DFT results

crystal & method & interfacial work of separation [J/m^2] & shortest distance across the interface [Å] & dipole potential step across the interface [eV] \\
\hline
cubic InSb (110) on rhombohedral AlF3 (01-12) & r²SCAN+rVV10 & 0.41 & 2.25 & -1.21 \\
rhombohedral SrZrN2 (10-14) on wolframite-type InNbO4 (11-1) & r²SCAN+rVV10 & 1.96 & 1.96 & -2.74 \\
InSe (0001) (P6_3/mmc) on tetragonal AlGaAs2 (100) [zincblende (110)] & r²SCAN+rVV10 & 0.20 & 3.45 & 0.00 \\
half-Heusler HoNiSb (110) on cubic TbNiSb (110) & r²SCAN+rVV10 & 3.21 & 2.71 & 0.11 \\